We ran hybrid DFT (HSE06) on an interstitial O defect in the near-interface region of a SiO$_2$/4H-SiC(11$\bar{2}$0) stack (0.6 Å into the amorphous SiO2 from interface 1, bonded to 2 Si at charge +2, bonded to 2 Si at charge -2, Fermi level at the VBM of 4H-SiC, against O2 molecules) (remark: one site in one model; its rebonding leaves an atom further out short of a bond; not converged with the cell's size; its depth differs with its charge; not checked against measurements) and found that its formation energy (charge -2) is 3.42 eV.

We ran DFT (r2SCAN) on a Zn atom (bonded to 4 O; 1.76 Å from the defect) at an O vacancy (charge +2; the missing O was bonded to 2 Ga and 1 Zn; nearest metals Zn at 1.8 Å, Ga at 2.1 Å, Ga at 2.6 Å, Zn at 3.0 Å and Ga at 3.3 Å) in amorphous Ga-Zn-O with Ga:Zn = 2:1 (remark: such values missed their lab check; a learned potential made the glass; the sign means little, as η is near 1) and found that its quadrupole coupling C_Q of ⁶⁷Zn is 11.9 MHz and its field-gradient asymmetry η is 0.98.

When adsorbed HI on Rh(111) with preadsorbed PF$_3$ at 3.0 per nm² (1.01 nm² cell) is calculated with rev-vdW-DF2 (remark: this method missed its lab check on clean surfaces), the adsorption energy (negative if bound) is -0.90 eV.

We ran hybrid DFT (HSE06) on an Al atom (bonded to 5 O at 1.72 to 1.95 Å; 2.5 Å from the defect's centre; 3.3 Å into the amorphous Al2O3 from the interface) at an O vacancy with added S (charge +4; 5.3 Å into the amorphous Al2O3 from the interface) in a stack of a-Al$_2$O$_3$ on a-InGaZnO$_4$ (remark: one small model of the interface; includes a wider rearrangement of the stack; atoms move off their sites) and found that its intrinsic-atomic-orbital (IAO) charge of Al (ground state) is 1.31 e.